Calculated properties

Task: estimate the B3LYP-D4/C-PCM result for the first transition state in the aqueous oxidation of the Ga-As bond of Ga(OH)2(H2O)-AsH2 (a cluster model of GaAs) by HO2⁻ (3 further explicit waters, etchant at 1 mol/L, multistep oxidation; at this point: As-O forms and O-O breaks).
Answer: Ga–As(leaving group) distance 2.451 Å and imaginary frequency (absolute value) 541 1/cm